Al$_2$VO$_4$ (Imma) / r²SCAN+U / volume 9.6 Å3/atom
Mg4VO5 (I4/mmm) / r²SCAN+U / volume 9.5 Å3/atom
CMnNb3 (Cmcm) / PBEsol / volume 13.9 Å3/atom
CdMn$_3$O$_4$ (P$\bar{4}$3m) / r²SCAN+U / volume 14.0 Å3/atom